Simulation summary

compound & space group & case & functional & remark & result \\
\hline
TaSiC$_{2}$ & P6$_{3}$mc & nitrogen atom occupying a carbon lattice site (next to 4 Si), doped with 12.5% nitrogen & DFT (PBE) & - & unit cell dimension a 3.217 angstrom; unit-cell edge length c 21.97 angstrom; average distance from the impurity site to the 4 nearest atoms 1.976 angstrom; relative change in volume per atom -0.890 % \\
TiMnSi$_{2}$ (100) & Pmn2$_{1}$ & 3.8-Å-thick slab & DFT (PBEsol) & - & nearest-neighbor distance averaged over all atoms 2.411 angstrom; vertical distance between the film's topmost and bottommost nuclei 2.217 angstrom; smallest interatomic separation 2.349 angstrom \\
cupric selenide & Pmmn & 2D slab, 1L & PET-MAD-S 1.6 (machine-learned potential) & doubtful: it includes the strain energy of another functional's geometry & E$_{form}$ 0.0 eV per atom \\
K4Cl3Br & R-3m & Sr substituting for K (next to 6 Cl), under +1% of biaxial strain in the (0001) plane ({111} on the underlying cubic axes), 1 in 16 & DFT (PBEsol) & - & unit cell dimension a 4.511 angstrom; unit-cell edge length c 43.96 angstrom; average distance from the impurity site to the 6 nearest atoms 2.923 angstrom; relative change in volume per atom 1.387 % \\